Computed values

Crystal; System; Functional; Remark; out-of-plane IR intensity per cell [km/mol]
Si(100)-(2×1):H with one H bonded to each Si of every dimer; "band of the antisymmetric N-C stretch of CH3 bonded to N (mixed with the rock of CH3 bonded to N; 2 modes per cell) at the reacting site after the step Si-H* + HfCp(NMe2)3 → Si-Hf(C5H5)(NMe2)2* + HNMe2, cell area 1.2 nm²"; r2SCAN+rVV10; "not checked against measurements; this method's intensities are noisy on Si and Ge, and weak ones by twofold or more; the product may have lower forms"; 15
β-Si3N4(0001) with 6.0 NH2/nm² and 6.0 NH/nm²; band of the bend of NH bonded to two Si (2 modes per cell) at the reacting site before the step Mo(CO)6 → Mo(CO)5* + CO, cell area 1.5 nm²; r2SCAN+rVV10; not checked against measurements; 20
α-cristobalite SiO2(101) with a single-silanol density of 4.9 nm⁻²; band of the Si-H stretch of SiH3 bonded to O (2 modes per cell) at the reacting site after the step Hf-O-H* + SiH3(NiPr2) → Hf-O-SiH3* + HNiPr2 (earlier: HfCl4 binds at O-H and loses Cl as HCl, then H2O replaces the grafted group's Cl with OH, releasing HCl (three times)), cell area 1.6 nm²; r2SCAN+rVV10; "not checked against measurements; the product may have lower forms"; 91
a-Al2O3 (7.2 OH/nm²); band of the antisymmetric C-H stretch of CH3 bonded to Si (6 modes per cell) at the reacting site after the step O-H* + SiMe3(NMe2) → O-SiMe3* + HNMe2, cell area 1.1 nm²; r2SCAN+rVV10; "not checked against measurements; one small patch, and a learned potential made the glass; the product may have lower forms"; 27